First-principles data

Formula; Symmetry; Functional; Remark; Energy of mixing from Ba2SnSb2 and Ca2SnSb2 in the Immm structure [meV/atom]
Ba3CaSn2Sb4; C2; HSE06; doubtful: it includes the strain energy of another functional's geometry; 22.50